Task: estimate the r2SCAN+rVV10 result for a Hf atom (in HfI3; bonded to 3 I, and to 3 O of the surface) of the adsorbed product of the step O-H* + HfI4 → O-HfI3* + HI on monoclinic HfO$_{2}$(-111) hydroxylated to 2.3 bridged and 2.3 terminal OH groups/nm² (areal coverage of 0.76 per square nanometer) (remark: the product may have lower forms).
Answer: shortest Hf–I bond 2.73 Å, longest Hf-I bond distance 3.07 Å, shortest Hf–O bond length to the surface 1.98 Å, longest Hf–O bond length to the surface 2.10 Å and height relative to the topmost heavy atom of the surface before adsorption 0.6 Å

Task: estimate the ωB97M-V//ωB97X-D3(BJ) result for gaseous Fe(C4H6)(CO) (name: (butadiene)(carbonyl)iron) (remark: spin-contaminated).
Answer: multiplicity of the most stable spin state 3

Task: estimate the HSE result for interstitial hydrogen near the 4H-SiC(1-100)/SiO$_{2}$ interface (distance to interface 1 = 0.9 Å, in a-SiO$_{2}$, CN(O) = 1 at q = +1, CN(O) = 1 at q = -1) (remark: one site in one model; a metastable level; the H stays a proton, with its electrons on the stack's own atoms; this method missed its lab check).
Answer: ε(+1/0) − E$_{VBM}$, 4H-SiC 1.71 eV, energy of the 4H-SiC CBM above the +1/0 transition level 1.42 eV, (+1/0) charge transition level above the VBM of amorphous SiO$_{2}$ 3.88 eV, E$_{CBM}$(a-SiO$_{2}$) − ε(+1/0) 3.59 eV, ε(0/-1) − E$_{VBM}$, 4H-SiC 1.66 eV and energy of the 4H-SiC CBM above the 0/-1 transition level 1.48 eV

Task: estimate the rev-vdW-DF2 result for the decomposition CH$_{2}$NH* → CHNH* + H* over Si-terminated IrSi(011), indexed with b < a < c (remark: this method missed its lab check).
Answer: activation energy from the adsorbed reactant 0.42 eV and transition-state level on the energy profile, with the gas-phase reactant as zero -1.28 eV

Task: estimate the ωB97M-V//ωB97X-D3(BJ) result for the gas-phase bond fission of TaCl$_{4}$(OH) yielding TaCl$_{3}$(OH) + Cl (remark: not checked against measurements).
Answer: D_0 3.74 eV

Q: What does rev-vdW-DF2 give for the band of the antisymmetric C-H stretch of CH3 bonded to Si (6 modes per cell) at the reacting site after the step Si-H* + SiMe3(NMe2) → Si-SiMe3* + HNMe2 on fully H-covered Si(110) surface (one terminal H per first-layer Si) (1.3 nm² surface cell) (remark: the product may have lower forms)?
A: The intensity-weighted average harmonic wavenumber is 3007 cm-1.

Q: What does B3LYP-D4/C-PCM with no outer waters give for aqueous [HfBr(OH)3(H2O)2] (distorted octahedral, singlet)?
A: The bond distance d(O–H) for the H with the most positive atomic charge is 0.972 Å, the zero-point energy (ZPE) is 221.9 kJ/mol and the CN_Hf is 6.

Q: What does r2SCAN-D4/SMD//B3LYP-D4 give for the aqueous reaction H2O + [GeF6]²⁻ → HF + [GeF5(OH)]²⁻ (undissociated molecules at 1 mol/L in pure water, no explicit solvent) (remark: checked against only a few measurements; the continuum hydrates HF too weakly; continuum solvation is poor at so high a charge)?
A: The Gibbs free energy of reaction at 25 °C is 56.9 kJ/mol.

Q: What does r2SCAN+rVV10 give for the reaction N-H* + MoO2Cl2 → N-MoO2Cl* + HCl at a full inhibitor layer of HCOOH (bound by HCOOH + NH2* → CHO2* + NH3; 4.3 per nm²), less one molecule per cell, on amorphous Si3N4 with 4.3 NH2 and 4.3 NH per nm² (1.16 nm² cell) (remark: one patch of a glass that a learned potential made; the slab has a lower form)?
A: The Mo–N distance between the reacting atoms in the transition state is 2.00 Å, the N–H distance between the reacting atoms in the transition state is 1.32 Å, the Mo–Cl distance between the reacting atoms in the transition state is 3.03 Å and the H–Cl distance between the reacting atoms in the transition state is 1.55 Å.

Task: estimate the r2SCAN+rVV10 result for Cu(100) with a quarter monolayer of C (remark: the added element's arrangement is assumed).
Answer: d-band center of surface-layer Cu relative to the Fermi level -3.12 eV

Task: estimate the r²SCAN result for an O atom (bonded to 1 In, 1 Ga and 1 Zn; 3.14 Å from the defect) at an O vacancy holding one H (charge +1; as H on metal; the missing O was bonded to 2 In, 1 Ga and 1 Zn; nearest metals Ga at 1.7 Å, Zn at 2.0 Å, In at 2.6 Å, In at 2.9 Å and Ga at 3.2 Å) in low-density amorphous InGaZnO$_{4}$ (5.53 g/cm³) (remark: not checked against measurements; a learned potential made the glass; without the cell's charged background, about 0.2 eV higher per unit of positive charge; with the core hole its sign may differ).
Answer: initial-state O 1s core-level shift (CLS) from the mean O binding energy in the defect-free film 0.30 eV and initial-state O 1s core-level shift (CLS) from the same atom's binding energy in the pristine structure 0.05 eV

Task: estimate the r²SCAN result for O bound to a monovacancy in niobium (Nb) (space group Im-3m, No. 229) (vacancies in thermal equilibrium, O$_{2}$ partial pressure of 1 bar, neglecting compound formation) (remark: not checked against measurements; beyond the dilute limit, so only a formal value).
Answer: log₁₀ c$_{eq}$ (dissolved O atoms per host atom, T = 100 °C) 26.2, log₁₀ c$_{eq}$ (dissolved O atoms per host atom, T = 400 °C) 12.8 and log₁₀ c$_{eq}$ (dissolved O atoms per host atom, T = 800 °C) 6.7